| compound | symmetry | method | largest atomic magnetic moment [μB] | magnetization [T] | absolute DOS spin polarization at E_F [%] |
|---|---|---|---|---|---|
| TiTaFe3Al | P6_3mc, hexagonal | r2SCAN | 2.08 | 0.60 | 38 |